LDA predicts that RbLi₂SbBr₆ [R-3] (-1.6% biaxial strain in the (0001) plane) has an energy relative to the unstrained cell of 2.096 meV/atom and a mean in-plane stress, positive in tension of -0.679 GPa.
PBEsol predicts that KLiS [P-6m2] has an elastic constant C33 of 49.86 GPa, an elastic constant C44 of 13.48 GPa, a Poisson's ratio (Hill average) of 0.231, a longitudinal speed of sound in a polycrystal of 5.285 km/s, a transverse speed of sound in a polycrystal of 3.124 km/s and an elastic Debye temperature of 366.1 K.
r2SCAN gives TiNb₂Ga [P4₂/mmc] a volume of 16.9 Å³/atom.
vdW-DF-cx predicts that B2 RhAl has a volume of 13.4 Å³/atom.